* hexagonal Y$_{3}$GaN$_{2}$ (P6$_{3}$/mmc, No. 194): DFT (r2SCAN) V/N 18 Å³ per atom
* AgC6F5 (P-1): r²SCAN+rVV10 E$_{form}$ -0.7 eV/atom
* rhombohedral PbInO$_{2}$(01$\bar{1}$8) surface (R$\bar{3}$m, No. 166): DFT (r2SCAN) WF 3.6 eV
* Ga2Te5 (C2/m): r²SCAN+rVV10 modulus of elasticity in shear 14 GPa, Young's modulus E 35 GPa
* rhombohedral perovskite BiAlO$_{3}$(01$\bar{1}$2) surface: DFT (r2SCAN) γ$_{surf}$ 0.9 J m-2
* cubic HoThCo$_{4}$ (F$\bar{4}$3m, No. 216): DFT (r2SCAN) density 11.26 g/cm³, E$_{compound}$ − E$_{competing}$ phases 59 meV per atom, total density of states (TDOS) at E$_{F}$ 0.32 per eV per atom
* triclinic LiAg$_{7}$Cd$_{4}$Si$_{4}$Te$_{8}$Se$_{8}$ (P1, No. 1): r²SCAN+rVV10 bulk modulus B$_{0}$ 44 GPa
* Hf2TiN2 (P63mc): DFT (r2SCAN) net magnetization 0.0 μ_B/atom
* tetragonal Ba$_{3}$Sn$_{2}$O$_{7}$ (I4/mmm, No. 139): hybrid DFT (HSE06) calculated bandgap energy 3.6 eV
* CsI2In (P2_1/m): r²SCAN+rVV10 E$_{form}$ -1.1 eV/atom
* BiRu2O7 (I212121): DFT (r2SCAN) net magnetization 0.0 μ_B/atom
* monoclinic AgGa$_{15}$Ge$_{4}$Sb$_{8}$Te$_{4}$ (Cm, No. 8): r²SCAN+rVV10 E$_{form}$ -0.2 eV/atom
* triclinic BaSrCeBiO$_{6}$ (P$\bar{1}$, No. 2), neutral V$_{Bi}$ center, Bi-rich growth conditions: DFT (r2SCAN) formation energy 3.4 eV
* orthorhombic ZrTiPd (Amm2, No. 38): r²SCAN+rVV10 (remark: the magnetic order is undecided) net magnetization 0.1 μ_B/atom
* ScC (Pnma): DFT (PBEsol) density 3.90 g/cm³, E$_{compound}$ − E$_{competing}$ phases -32 meV per atom, total density of states (TDOS) at E$_{F}$ 0.35 per eV per atom [measured: ScC (Fm-3m): density 3.59 g/cm³]
* Na3SnSb3 (P21/c), (010) surface: DFT (r2SCAN) (remark: on (010), with the saddle 0.03 eV below the gas) r²SCAN barrier height E$_{b}$ for dissociative chemisorption of gaseous H$_{2}$O 0.00 eV
* tetragonal Ba$_{2}$NbO$_{4}$ (I4/mmm, No. 139): r²SCAN+rVV10 bulk modulus B$_{0}$ 129 GPa
* Mg2GeSiN4 (Pc): DFT (r2SCAN) STH binding energy 0.16 eV, position of the hole polaron level relative to the valence band edge 0.71 eV
* L12 MnPt3 (Pm-3m), (111) surface: RPBE E$_{ad}$ of C using RPBE 2.74 eV
* tetragonal TlCuTe (P4/nmm, No. 129): r²SCAN+rVV10 net magnetization 0.0 μ_B/atom
* YPt2Zn3 (P6/mmm), (20-21) surface: DFT (r2SCAN) γ$_{surf}$ 1.4 J m-2
* triclinic AgMg$_{4}$Ti$_{5}$O$_{16}$ (P1, No. 1): DFT (r2SCAN) net magnetization 0.0 μ_B/atom
* spinel Cu$_{2}$GeO$_{4}$ (I4$_{1}$/amd, No. 141): r²SCAN+U E$_{form}$ -1.3 eV/atom
* triclinic Hf$_{7}$Ta(P$_{2}$O$_{7}$)$_{8}$ (P1, No. 1): DFT (r2SCAN) E$_{form}$ -2.8 eV/atom
* tetragonal barium holmium tantalate (Ba$_{2}$HoTaO$_{6}$) (I4/m, No. 87): r²SCAN (on a learned potential's structures, which DFT didn't relax again where its forces were small, with any size correction from that potential's own relaxations) (remark: here with no correction for the supercell's size) E$_{m}$ (Cu_i, lowest-barrier path) 1.284 eV
* orthorhombic TaNiGe (Pnma, No. 62): DFT (PBEsol) density 12.50 g/cm³, E$_{compound}$ − E$_{competing}$ phases -80 meV per atom, total density of states (TDOS) at E$_{F}$ 0.48 per eV per atom
* tetragonal Ga$_{2}$BiP(001) surface (I$\bar{4}$2d, No. 122): r²SCAN+rVV10 γ$_{surf}$ 0.9 J m-2
* Ti2NbZn (I4/mmm), (001) surface: RPA, on RPBE's structures ΔE$_{ads}$ of CO at the RPA level -3.30 eV
* tetragonal Fe$_{3}$Co$_{4}$Ge (P4/mmm, No. 123): DFT (r2SCAN) E$_{form}$ -0.2 eV/atom
* orthorhombic SiS2 (Ibam): r²SCAN+D3 interchain E$_{b}$ 115 meV/Å
* triclinic LiSr$_{3}$Zr$_{4}$(AsO$_{4}$)$_{8}$ (P1, No. 1): r²SCANh V/N 15 Å³ per atom
* rhombohedral Ga$_{3}$O$_{3}$(PO$_{4}$) (R3m, No. 160), (01$\bar{1}$1) slab: DFT (r2SCAN) γ$_{surf}$ 1.5 J m-2